| crystal | symmetry | system | functional | remark | result |
|---|---|---|---|---|---|
| gamma-Ti3O5 | C2/c | - | PBEsol+U | doubtful: the average over energy may be far from the value at the Fermi level itself, and can even change the other way | N(E) within ~0.4 eV of EF 0.453 states/eV per atom |
| Nb-W-Mo compound Nb3W2Mo4 | P-3m1 | (10-10) facet, 15.5-Å-thick slab | HISS | - | N(E) within ~0.2 eV of EF 0.484 states/eV per atom |
| molybdenum vanadium selenide MoVSe4 | Pmma | Bi_Se defect (next to 1 Mo and 2 V), substituted fraction x = 1/16 | r²SCAN+rVV10 | - | N(E) within ~0.4 eV of EF 0.381 states/eV per atom; spin polarization ratio near the Fermi energy -21.10 %; total spin magnetic moment of the cell 4.504 Bohr magnetons; max. atomic spin moment ms 1.274 Bohr magnetons |
| MAX-phase GaV2C | - | - | r²SCAN | - | N(E) within ~0.4 eV of EF 0.556 states/eV per atom |
| Ti-Ga-Sn compound Ti4Ga5Sn | P4/m | (110) facet, 17.9-Å-thick slab | DFT-LDA | doubtful: it includes the strain energy of another functional's geometry | E_surf 2.13 J m-2 |
| Sr-Rh-Ag compound Sr4RhAg | C2/c | (001) facet, 11.5-Å-thick slab | GGA-PBEsol | - | work function Φ 2.50 eV |
| Ta-Nb-Rh-Co compound Ta2NbRh2Co7 | P4mm | neutral Ta_Nb defect, supercell size: 48 atoms, reference: pure elements | GGA-PBEsol | - | defect formation energy -0.27 eV |
| nickel indium nitride Ni6In2N | Fm-3m | neutral v_In defect, 36 atoms per supercell | DFT-LDA | doubtful: the average over energy may be far from the value at the Fermi level itself, and can even change the other way | N(E) within ~0.4 eV of EF 0.647 states/eV per atom |
| Co-Al compound CoAl5 | P-3m1 | (10-10) facet, 9.7-Å-thick slab | r²SCAN | - | N(E) within ~0.2 eV of EF 0.484 states/eV per atom; spin polarization ratio near the Fermi energy -23.62 %; max. atomic spin moment ms 1.557 Bohr magnetons |
| Sr2PAt | R-3m | neutral At-on-P antisite, 28-atom cell | B1WC | - | computed largest eigenvalue gap in the neighborhood of the Fermi level 1.722 eV; total spin magnetic moment of the cell 0.000 Bohr magnetons; max. atomic spin moment ms 0.000 Bohr magnetons |
| indium selenide In2Se | P-3m1 | (10-11) facet, 8.9-Å-thick slab | r²SCAN+rVV10 | doubtful: it includes the strain energy of another functional's geometry | E_surf 0.46 J m-2 |
| Pd3Ag | Pm-3m | (111) surface, 6.8 Å film | GGA-PBEsol | doubtful | N(E) within ~0.2 eV of EF 1.412 states/eV per atom |